CaAg2In in Fm-3m, on the lattice of YAg2In by HSE06 => N(E) within ~0.2 eV of EF 0.363 states/eV per atom
TiTaCu2Ge4 in P4mm by r²SCAN => ΔEf -0.27 eV atom⁻¹
Tl2CuSbS4 in I-42m by r2SCAN+SOC => ΔEf -0.21 eV atom⁻¹
Mg3Cd3Se5Te in P3m1, -2.4% uniaxial strain along [0001], other dimensions held by r²SCAN (remark: without LO-TO splitting) => highest Γ-point phonon frequency 318 cm-1
HfCuGe in P-6m2 by PBEsol (remark: doubtful: it relaxed to a cell whose proportions differ from the given one's by over 8%) => ΔEf -0.49 eV atom⁻¹
Ti2W2N3 in I4/mmm by vdW-DF-cx (remark: doubtful: it includes the strain energy of another functional's geometry) => ΔEf -1.36 eV atom⁻¹
Al4NP2Sb in P-4m2, +0.8% isotropic strain within the (110) plane by MACE-MPA-0 (machine-learned potential) => volume 19.4 Å³ per atom
TiMo2V in F-43m by PBEsol+SOC => N(E) within ~0.2 eV of EF 1.317 states/eV per atom